KNaSb2O6 (R3) | SevenNet-0 (machine-learned potential) | lowest zone-center optical phonon frequency (negative if imaginary): 113.1 cm-1
Li3SbTe4 (P-43m) | DFT (PBE) | density ρ: 3.405 g cm⁻³ | avg. NN distance rNN: 2.792 Å | length of lattice vector a: 6.829 Å | average of the 4 shortest interatomic distances from the Te site: 2.851 Å
Nb3Zr2N5 (R-3m) | WC | calculated bandgap: 0.00 eV
ordered TiSi0.75Ge0.25 (P2/m), (001) biaxial strain, ε = +1% | DFT (PBE) | length of lattice vector a: 4.417 Å | b lattice parameter: 3.689 Å | c lattice constant: 7.527 Å | density ρ: 4.735 g cm⁻³ | avg. NN distance rNN: 2.621 Å | smallest first-neighbour distance of germanium: 2.673 Å
CeRh2As2 (P4/nmm) | MACE-MPA-0 (machine-learned potential) | atomic volume: 18.3 Å3/atom
SnGe4C (P21) | DFT (PBEsol) | calculated bandgap: 0.45 eV
Ni3Cu3InSn (Pmm2), cell parameters taken from Ni3Au3InSn | DFT (PBEsol) | DOS within ~0.2 eV of EF: 0.829 states/eV per atom | spin polarization around the Fermi energy: -16.65 % | largest local spin magnetic moment μ_spin: 0.269 Bohr magnetons
HfNbO4 (R-3m), on the lattice of HfTiO4 | DFT (r2SCAN) | calculated bandgap: 0.00 eV
ordered Cs0.5Rb0.5Cl (P-3m1), (0001) biaxial strain, ε = +3% | GW (G0W0@PBE) | calculated direct band gap: 7.597 eV
ordered TiSi0.5Ge0.5 (C2/m), under +1.8% shear between [001] and [010] | AM05 | DOS within ~0.2 eV of EF: 0.584 states/eV per atom | ⟨vF⟩: 3.749 10⁵ m/s | elastic strain energy: 0.713 meV per atom | σ_shear: 0.892 GPa
hexagonal CdTe (P63mc) | DFT (LDA) | bulk modulus K: 46 GPa [experiment: CdTe (4-coordinated): bulk modulus 42 GPa]
rutile CrO2 | vdW-DF-C09 | magnetic moment per atom: 0.67 μB/atom [experiment: saturation moment per atom 0.677 μB]
IrCuAl2 (P3m1) | SevenNet-0 (machine-learned potential) | bulk modulus K: 118 GPa
MoNiSi4 (R-3m), at 2.5 GPa | LAK (remark: doubtful) | DOS within ~0.2 eV of EF: 0.173 states/eV per atom
Pb2HfSnO6 (P4/mmm) | PBE0@PBE | calculated direct band gap: 4.317 eV
ordered YIn0.5Ga0.5S3 (P-6m2) | revTPSS | calculated direct band gap: 0.584 eV